First-principles data

Within r2SCAN+rVV10 shifted to the HSE06 gap, KYZnBr6 in P-31c is found to have a refractive index in the long-wavelength limit of 1.82, an optical permittivity ε_opt of 3.31, an index of refraction at 589 nm of 1.86, a birefringence in the long-wavelength limit of 0.032, a birefringence Δn at 589 nm of 0.038 and an Abbe's number of 28. Within r2SCAN shifted to the HSE06 gap, BaNi2S4 in P2_1/m is found to have a refractive index in the long-wavelength limit of 2.85, an optical permittivity ε_opt of 8.10, an index of refraction at 589 nm of 3.46, a birefringence in the long-wavelength limit of 0.312, a birefringence Δn at 589 nm of 0.797 and a direct absorption onset at α = 1 μm⁻¹ of 2.16 eV. Y2BiH3 in C2/m was studied in r2SCAN shifted to the HSE06 gap + SOC, where its refractive index in the long-wavelength limit equals 4.12, its optical permittivity ε_opt equals 17.0, its index of refraction at 589 nm equals 3.55, its birefringence in the long-wavelength limit equals 0.454, its birefringence Δn at 589 nm equals 1.010 and its direct absorption onset at α = 1 μm⁻¹ equals 0.46 eV. Rb2NaNpO4 in P2/m was studied in r2SCAN shifted to the HSE06 gap, where its refractive index in the long-wavelength limit equals 1.82, its optical permittivity ε_opt equals 3.32, its index of refraction at 589 nm equals 1.87, its birefringence in the long-wavelength limit equals 0.177, its birefringence Δn at 589 nm equals 0.238 and its Abbe's number equals 21. Within r2SCAN shifted to the HSE06 gap + SOC, TlH2SCl in Pmma is found to have a refractive index in the long-wavelength limit of 1.94, an optical permittivity ε_opt of 3.77, an index of refraction at 589 nm of 2.02, a birefringence in the long-wavelength limit of 0.052, a birefringence Δn at 589 nm of 0.078 and an Abbe's number of 15. Sr3ZnAl4O10 in Pca2_1 was studied in r2SCAN shifted to the HSE06 gap, where its refractive index in the long-wavelength limit equals 1.67, its optical permittivity ε_opt equals 2.80, its index of refraction at 589 nm equals 1.69, its birefringence in the long-wavelength limit equals 0.010, its birefringence Δn at 589 nm equals 0.011 and its Abbe's number equals 55. Within r2SCAN+U shifted to the HSE06 gap, GeVO4 in I41md is found to have a refractive index in the long-wavelength limit of 2.32, an optical permittivity ε_opt of 5.37, an index of refraction at 589 nm of 2.43, a birefringence in the long-wavelength limit of 0.059, a birefringence Δn at 589 nm of 0.056 and an Abbe's number of 14. Fr2NpF6 in P-3m1 was studied in r2SCAN shifted to the HSE06 gap, where its refractive index in the long-wavelength limit equals 1.54, its optical permittivity ε_opt equals 2.38, its index of refraction at 589 nm equals 1.55, its birefringence in the long-wavelength limit equals 0.020, its birefringence Δn at 589 nm equals 0.021 and its Abbe's number equals 82. KNaAmF6 in P-1 was studied in r2SCAN shifted to the HSE06 gap, where its refractive index in the long-wavelength limit equals 1.56, its optical permittivity ε_opt equals 2.44, its index of refraction at 589 nm equals 1.58, its birefringence in the long-wavelength limit equals 0.042, its birefringence Δn at 589 nm equals 0.048 and its Abbe's number equals 28. Within r2SCAN+rVV10 shifted to the HSE06 gap, NaSr2CeS4 in P2/m is found to have a refractive index in the long-wavelength limit of 2.02, an optical permittivity ε_opt of 4.10, an index of refraction at 589 nm of 2.08, a birefringence in the long-wavelength limit of 0.061, a birefringence Δn at 589 nm of 0.070 and a direct absorption onset at α = 1 μm⁻¹ of 4.38 eV. Within r2SCAN+rVV10 shifted to the HSE06 gap, LaAlTe3 in C2/m is found to have a refractive index in the long-wavelength limit of 2.95, an optical permittivity ε_opt of 8.72, an index of refraction at 589 nm of 3.48, a birefringence in the long-wavelength limit of 0.128, a birefringence Δn at 589 nm of 0.184 and a direct absorption onset at α = 1 μm⁻¹ of 2.01 eV. CuZn2GaTe4 in I-42m was studied in r2SCAN+rVV10 shifted to the HSE06 gap, where its refractive index in the long-wavelength limit equals 2.93, its optical permittivity ε_opt equals 8.58, its index of refraction at 589 nm equals 3.43, its birefringence in the long-wavelength limit equals 0.029, its birefringence Δn at 589 nm equals 0.086 and its direct absorption onset at α = 1 μm⁻¹ equals 1.82 eV.